Simulation summary

compound & space group & case & functional & remark & result & expt. \\
\hline
BaFeRhP₂ & I4̄m2, No. 119 & - & MACE-MPA-0 (machine-learned potential) & - & bulk modulus 77 GPa & - \\
(112̄0)-oriented RbNdS₂ surface & R3̄m, No. 166 & 4.1 Å thick film & PET-OMat-S (machine-learned potential) & - & surface energy 0.42 J/m² & - \\
Sr₂NiCuP₂ & P6̄m2, No. 187 & - & DFT-LDA & - & density of states within about 0.2 eV of the Fermi level 0.398 states/eV per atom & - \\
CsLaTe2 & P63/mmc & neutral Cs vacancy, 32-atom cell & r²SCAN & - & mean outward shift of the defect site's first shell of neighbours 0.035 Å; largest shift of a host atom 0.040 Å & - \\
(112̄0)-oriented Co₂PdNi surface & P6̄m2, No. 187 & 5.1 Å thick film & GGA-PBEsol & - & density of states within about 0.2 eV of the Fermi level 1.373 states/eV per atom; spin polarisation near the Fermi level -78.88 %; largest spin moment on one atom 1.988 μB & - \\
IrRh5Pt4 & P4/mmm & - & optB88-vdW & - & formation energy -0.02 eV per atom & - \\
Rb₂ThCl₂I₄ & C2/m, No. 12 & Oᵢ⁰ defect, supercell size: 36 atoms & HSE & - & largest shift of a host atom 1.147 Å & - \\
ordered Ga₀.₇₅Al₀.₂₅As & P3m1, No. 156 & - & HSE & - & computed widest gap near the Fermi level 1.460 eV; computed gap between filled and empty levels 1.460 eV & Ga0.75Al0.25As (alloy, F-43m): band gap = 1.81 eV (film, 300 K, direct, reflectivity) \\
Ba₂Mg₄GaSn₃ & P4̄m2, No. 115 & Va_{Mg}⁰ defect (site 2 of 3), supercell size: 30 atoms & r²SCAN & - & density of states within about 0.4 eV of the Fermi level 0.437 states/eV per atom & - \\
zinc-blende HgSe & F-43m & S substituting for Se, 1 in 27 & DFT-LDA & - & substitution energy -0.12 eV & - \\
(110)-oriented Rh₂Pt₃ surface & I4/mmm, No. 139 & 7.7 Å thick film & GGA-PBEsol & - & surface energy 2.44 J/m² & - \\
Cs2MnCl6 & Fm-3m & (110) surface, 7.2 Å film & GGA-PBEsol & - & net magnetic moment 0.33 μB per atom & - \\
Hf2Ge & I4/mcm & (101) surface, 4.1 Å film & MS-B86bl & - & work function 3.59 eV & - \\
ZrTiTa₁₂W₂ & Fm3̄, No. 202 & - & GGA-PBEsol & - & density of states within about 0.4 eV of the Fermi level 1.011 states/eV per atom; energy of mixing from TiTa6W and ZrTa6W in the Pm-3 structure -9.247 meV/atom & - \\
RuPt & P4/nmm, No. 129 & Ni_{Pt} defect, 1 of 16 replaced & vdW-DF3-opt2 & - & density of states within about 0.4 eV of the Fermi level 0.959 states/eV per atom & - \\
In3Al5P8 & R3m & Ti substituting for Al (site 4 of 5), 1 in 20 & GGA-PBEsol & - & net spin moment of the cell 1 μB; largest spin moment on one atom 0.678 μB & - \\
Ba₄CoNi₃Ga₈ & Cm, No. 8 & - & PET-OMat-S (machine-learned potential) & - & formation energy -0.37 eV per atom & - \\
(010)-oriented Ir₂Al₈Ge surface & C2/m, No. 12 & 7.1 Å thick film & rev-vdW-DF2 & - & density of states within about 0.2 eV of the Fermi level 0.370 states/eV per atom & - \\
Cu₄CrSe₄ & I4̄2m, No. 121 & W_{Cr} defect, 1 of 4 replaced & MGGAC & doubtful: the run may have ended in a false, metastable or unconverged electronic or spin state & net spin moment of the cell 8.119 μB; largest spin moment on one atom 3.302 μB & - \\
Ca₂ScAg₃ & P4/mmm, No. 123 & Scᵢ⁰ defect, supercell size: 24 atoms & r²SCAN & - & density of states within about 0.4 eV of the Fermi level 0.693 states/eV per atom & - \\
CaPdIn4 & Cmcm & - & GGA-PBEsol & - & volume 23.1 Å³ per atom & - \\
Cs₂K₂Na₄TeSe₃ & Pm, No. 6 & - & r²SCAN & - & mean electron effective mass 0.27 electron masses & - \\
SrLaCo₂O₅ & P4/mmm, No. 123 & - & HSE & - & computed band gap 0.00 eV & - \\
Pd₂AgCuIn & R3m, No. 160 & Hg_{Ag} defect, 1 of 7 replaced & HSE & - & density of states within about 0.4 eV of the Fermi level 0.298 states/eV per atom & - \\
(112̄0)-oriented Ta₂W₃Mo₄ surface & P3̄m1, No. 164 & 4.5 Å thick film & r2SCAN+SOC & - & density of states within about 0.2 eV of the Fermi level 0.801 states/eV per atom & - \\
FeCo2Si2 & Pmma & - & MACE-MPA-0 (machine-learned potential) & - & formation energy -0.36 eV per atom & - \\
Ag₃Hg₂In₃Te₄Se₄ & P2, No. 3 & - & r²SCAN & - & density 6.279 g/cm³; mean distance to the nearest neighbour 2.689 Å; lattice constant a 6.327 Å; lattice constant b 12.42 Å; lattice constant c 6.382 Å; β of the conventional cell 90.04 ° & - \\
SrCa₅V₄O₁₄ & Amm2, No. 38 & - & HSE & - & computed band gap 0.00 eV & - \\
Sc₆AlN₇ & R3̄, No. 148 & Va_{N}⁰ defect (next to 1 Al and 5 Sc), supercell size: 28 atoms, reference: pure elements & r²SCAN & - & formation energy 3.81 eV & - \\
Rh₁₆PbGe₁₁Si₄ & Cm, No. 8 & - & LAK & - & density of states within about 0.4 eV of the Fermi level 0.404 states/eV per atom & - \\
Ca2Rh3As & R-3m & neutral H interstitial, 24-atom cell & r²SCAN & - & density of states within about 0.4 eV of the Fermi level 0.475 states/eV per atom & - \\
Ca2MnI6 & R-3 & - & HSE & - & computed band gap 4.12 eV & - \\